Calculations on Zn5Hf (Cmmm, No. 65) with r²SCAN yield an interband contribution to ε_2 at 3 eV of 16 and an interband contribution to ε_2 at 5 eV of 8.8.
With r²SCAN, we obtain for Ni4HfCaSi4 (P4/mmm, No. 123) an interband contribution to ε_2 at 0.5 eV of 74, an interband contribution to ε_2 at 0.75 eV of 43, an interband contribution to ε_2 at 1 eV of 28, an interband contribution to ε_2 at 1.25 eV of 22, an interband contribution to ε_2 at 1.5 eV of 15 and an interband contribution to ε_2 at 2 eV of 9.9.
With r²SCAN, we obtain for PdRh3La2Ge4 (P-4m2, No. 115) an interband contribution to ε_2 at 0.5 eV of 71, an interband contribution to ε_2 at 0.75 eV of 56, an interband contribution to ε_2 at 1 eV of 38, an interband contribution to ε_2 at 1.25 eV of 26, an interband contribution to ε_2 at 1.5 eV of 14 and an interband contribution to ε_2 at 2 eV of 9.9.
With r²SCAN, we obtain for PtPd2Fe3 (Cmmm, No. 65) an interband contribution to ε_2 at 3 eV of 14 and an interband contribution to ε_2 at 5 eV of 6.4.
Calculations on In3BaGe (I4mm, No. 107) with r²SCAN yield an interband contribution to ε_2 at 3 eV of 13 and an interband contribution to ε_2 at 5 eV of 5.0.
With r²SCAN, we obtain for Mg14YLa (P-6m2, No. 187) an interband contribution to ε_2 at 0.5 eV of 163, an interband contribution to ε_2 at 0.75 eV of 75, an interband contribution to ε_2 at 1 eV of 49, an interband contribution to ε_2 at 1.25 eV of 36, an interband contribution to ε_2 at 1.5 eV of 33 and an interband contribution to ε_2 at 2 eV of 15.
With r²SCAN, we obtain for CuRh2Hf (Fm-3m, No. 225) an interband contribution to ε_2 at 0.5 eV of 27, an interband contribution to ε_2 at 0.75 eV of 56, an interband contribution to ε_2 at 1 eV of 37, an interband contribution to ε_2 at 1.25 eV of 31, an interband contribution to ε_2 at 1.5 eV of 36 and an interband contribution to ε_2 at 2 eV of 16.
With r²SCAN, we obtain for AgPd2Sr (R-3m, No. 166) an interband contribution to ε_2 at 3 eV of 9.6 and an interband contribution to ε_2 at 5 eV of 4.4.
Calculations on ZnAu4Sr (C2/m, No. 12) with r²SCAN yield an interband contribution to ε_2 at 3 eV of 5.6 and an interband contribution to ε_2 at 5 eV of 4.7.
Calculations on Al4ZnPd5 (P4/mmm, No. 123) with r²SCAN yield an interband contribution to ε_2 at 0.5 eV of 42, an interband contribution to ε_2 at 0.75 eV of 23, an interband contribution to ε_2 at 1 eV of 7.3, an interband contribution to ε_2 at 1.25 eV of 3.5, an interband contribution to ε_2 at 1.5 eV of 2.1 and an interband contribution to ε_2 at 2 eV of 1.8.
With r²SCAN, we obtain for Pd6Y5Ca (Immm, No. 71) an interband contribution to ε_2 at 3 eV of 5.6 and an interband contribution to ε_2 at 5 eV of 9.6.
With r²SCAN, we obtain for AgCu3Sr2Ge4 (P-4m2, No. 115) an interband contribution to ε_2 at 3 eV of 6.8 and an interband contribution to ε_2 at 5 eV of 7.0.